InAlO3 (R3c), (10-10) plane strained biaxially by -3% by HSEsol => calculated band gap 4.09 eV
Pb2ZrO2Se2 (I4/mmm), under uniaxial strain of +3% in the [110] direction by HSE => calculated band gap 1.77 eV
CuGaSiTe4 (I-4), using the CuInSiTe4 cell parameters by HSE => calculated band gap 1.81 eV
Ba3GaO (Pm-3m) by DFT-LDA => calculated band gap 0.00 eV